Q: What does r²SCAN+rVV10 give for interstitial Cu in cristobalite-like GeSe2 (space group I-42d) (remark: this charge state isn't settled)?
A: The distance from the Cu atom to its nearest neighbour, Se (charge +1) is 2.43 Å and the distance from the Cu atom to its nearest neighbour, Se (charge -1) is 2.35 Å.